Computed values

amorphous InGaZnO4, O atom (bonded to 2 In, 1 Ga and 1 Zn; 2.95 Å from the defect) at an O vacancy (charge +2; the missing O was bonded to 2 In and 2 Ga; nearest metals Ga at 2.2 Å, In at 2.3 Å, Ga at 2.3 Å, In at 2.7 Å and Zn at 3.0 Å); LAK on r²SCAN geometries (remark: such values missed their lab check; a learned potential made the glass; includes a lasting rearrangement of the glass); ¹⁷O C_Q: 1.34 MHz
amorphous ternary oxide containing gallium and zinc in a mole ratio of 1 to 2, O atom (bonded to 1 Ga and 3 Zn; 3.47 Å from the defect) at interstitial H (charge -1; as a hydroxyl; nearest metals Ga at 2.3 Å, Ga at 2.5 Å, Ga at 2.6 Å, Zn at 3.1 Å and Zn at 3.1 Å); LAK on r²SCAN geometries (remark: such values missed their lab check; a learned potential made the glass; metals trap two of the electrons, and in HSE06 such forms are almost never as stable as charge +1); ¹⁷O C_Q: 1.33 MHz
amorphous In2O3, O atom (bonded to 4 In at 2.18 to 2.31 Å) (the higher in coupling of 2 such), defect-free, quenched sample 4; r2SCAN meta-GGA (remark: such values missed their lab check; a learned potential made the glass); ¹⁷O C_Q: 2.93 MHz; asymmetry η_Q of the quadrupole coupling tensor: 0.55
amorphous ternary oxide containing indium and zinc in a mole ratio of 1 to 1, O atom (neighbours Zn at 1.96 Å (which has 4 O), Zn at 2.02 Å (4 O), In at 2.26 Å (5 O), In at 2.27 Å (6 O); 2.52 Å from the defect) at an O vacancy (charge +2; the missing O was bonded to 2 In and 1 Zn; nearest metals In at 2.1 Å, Zn at 2.2 Å, In at 2.3 Å, Zn at 2.9 Å and In at 2.9 Å); HSE06 on r²SCAN geometries (remark: such values missed their lab check; a learned potential made the glass); ¹⁷O C_Q: -3.02 MHz; asymmetry η_Q of the quadrupole coupling tensor: 0.38
amorphous InGaZnO_x (In/Ga/Zn molar ratio 1/1/2), O atom (bonded to 2 In and 2 Zn at 1.88 to 2.41 Å), defect-free, quenched sample 5; r2SCAN meta-GGA (remark: such values missed their lab check; a learned potential made the glass); ¹⁷O C_Q: -2.36 MHz; asymmetry η_Q of the quadrupole coupling tensor: 0.69
amorphous ternary oxide containing indium and gallium in a mole ratio of 3 to 1, O atom (bonded to 3 In and 1 Ga; 2.70 Å from the defect) at interstitial H (charge -1; as H on metal; nearest metals In at 1.9 Å, In at 2.0 Å, Ga at 3.0 Å, In at 3.1 Å and In at 3.4 Å); r2SCAN meta-GGA (remark: such values missed their lab check; a learned potential made the glass; usually not the lowest form at this charge; includes a lasting rearrangement of the glass); ¹⁷O C_Q: -2.41 MHz; asymmetry η_Q of the quadrupole coupling tensor: 0.56
amorphous ternary oxide containing indium and zinc in a mole ratio of 1 to 3, O atom (bonded to 1 In and 3 Zn at 1.92 to 2.58 Å), defect-free, quenched sample 1; r2SCAN meta-GGA (remark: such values missed their lab check; a learned potential made the glass); ¹⁷O C_Q: 4.00 MHz; asymmetry η_Q of the quadrupole coupling tensor: 0.61
amorphous InGaZnO_x (In/Ga/Zn molar ratio 4/1/1), O atom (bonded to 3 In and 1 Zn; 3.46 Å from the defect) at interstitial H (charge -1; as a hydroxyl; nearest metals Ga at 2.3 Å, In at 2.4 Å, In at 2.6 Å, Zn at 2.7 Å and In at 2.7 Å); r2SCAN meta-GGA (remark: such values missed their lab check; a learned potential made the glass; metals trap two of the electrons, and in HSE06 such forms are almost never as stable as charge +1); ¹⁷O C_Q: 2.60 MHz; asymmetry η_Q of the quadrupole coupling tensor: 0.64
amorphous In-Ga oxide (In:Ga = 1:1), O atom (bonded to 2 In and 1 Ga; 2.76 Å from the defect) at an O vacancy holding two H (charge +2; as one H on metal and a hydroxyl; the missing O was bonded to 1 In and 2 Ga; nearest metals Ga at 1.8 Å, Ga at 1.9 Å, In at 2.4 Å, Ga at 3.4 Å and In at 3.8 Å); LAK on r²SCAN geometries (remark: such values missed their lab check; a learned potential made the glass); ¹⁷O C_Q: 3.26 MHz
amorphous InGaZnO_x (In/Ga/Zn molar ratio 3/1/2), O atom (bonded to 2 In and 2 Zn; to 2 In and 1 Zn without the defect; 2.59 Å from the defect) at interstitial H (charge -1; as H on metal; nearest metals Zn at 1.7 Å, In at 1.9 Å, In at 2.8 Å, Zn at 3.0 Å and Zn at 3.2 Å); r2SCAN meta-GGA (remark: such values missed their lab check; a learned potential made the glass; usually not the lowest form at this charge; includes a lasting rearrangement of the glass); ¹⁷O C_Q: 2.71 MHz; asymmetry η_Q of the quadrupole coupling tensor: 0.18
amorphous InGaZnO_x (In/Ga/Zn molar ratio 2/1/2), O atom (bonded to 2 In and 1 Zn; to 1 In and 3 Zn without the defect; 3.82 Å from the defect) at interstitial H (charge -1; as a hydroxyl; nearest metals Zn at 2.4 Å, In at 2.5 Å, Zn at 2.7 Å, Zn at 2.7 Å and In at 2.9 Å); HSE06 on r²SCAN geometries (remark: such values missed their lab check; a learned potential made the glass; metals trap two of the electrons, and in HSE06 such forms are almost never as stable as charge +1; includes a lasting rearrangement of the glass); ¹⁷O C_Q: 5.06 MHz
amorphous In-Ga-Zn oxide (In:Ga:Zn = 2:1:3), O atom (bonded to 1 In and 3 Zn; 3.40 Å from the defect) at interstitial H (charge -1; as a hydroxyl; nearest metals Zn at 2.3 Å, Zn at 2.4 Å, Zn at 2.5 Å, In at 2.5 Å and Zn at 2.7 Å); LAK on r²SCAN geometries (remark: such values missed their lab check; a learned potential made the glass; it may ionize in a larger cell; metals trap two of the electrons, and in HSE06 such forms are almost never as stable as charge +1; includes a lasting rearrangement of the glass); ¹⁷O C_Q: 3.40 MHz
amorphous In-Ga-Zn oxide (In:Ga:Zn = 2:2:1), O atom (bonded to 2 In and 1 Ga; 3.41 Å from the defect) at interstitial H (charge -1; as a hydroxyl; nearest metals In at 2.6 Å, In at 2.8 Å, In at 2.9 Å, Ga at 3.0 Å and In at 3.1 Å); r2SCAN meta-GGA (remark: such values missed their lab check; a learned potential made the glass; the structure isn't a minimum in HSE06; metals trap two of the electrons, and in HSE06 such forms are almost never as stable as charge +1; includes a lasting rearrangement of the glass); ¹⁷O C_Q: 5.37 MHz; asymmetry η_Q of the quadrupole coupling tensor: 0.52
amorphous Ga2O3, O atom (bonded to 3 Ga; 3.77 Å from the defect) at an O vacancy holding one H (charge +1; as H on metal; the missing O was bonded to 3 Ga; nearest metals Ga at 1.8 Å, Ga at 2.0 Å, Ga at 2.9 Å, Ga at 3.0 Å and Ga at 3.4 Å); HSE06 on r²SCAN geometries (remark: such values missed their lab check; a learned potential made the glass); ¹⁷O C_Q: 5.38 MHz